Calculated properties

1. WTiIr2O8 in Cmm2, -0.5% biaxial strain in the (100) plane: LDA mean atomic volume 10.4 Å3/atom
2. tetragonal CrRh₂Pb in I4/mmm, tetragonal: PBEsol mean atomic volume 15.4 Å3/atom
3. CuAgHgSiSe2Te2 in C2: PET-OMat-S (machine-learned potential) mean atomic volume 27.7 Å3/atom
4. tetragonal Sc₄ZnCuGa₂ in P4/mmm, tetragonal: PBEsol mean atomic volume 17.8 Å3/atom
5. orthorhombic MgHg₂Hf₃Ti₃Ag₃ in Cmm2, orthorhombic, uniaxially strained by -0.5% along [010]: PBEsol mean atomic volume 18.6 Å3/atom
6. rhombohedral Zr₁₂AlGaO₂ in R3̄, rhombohedral, (0001) biaxial strain, ε = +1.5%: SevenNet-l3i5 (machine-learned potential) mean atomic volume 20.4 Å3/atom
7. orthorhombic C₂H₆Br₅SeTa in Cmc2₁, orthorhombic, at 2 GPa: rVV10 mean atomic volume 17.7 Å3/atom
8. Y2Ga2Ge2N in I4/mmm: PBEsol mean atomic volume 18.4 Å3/atom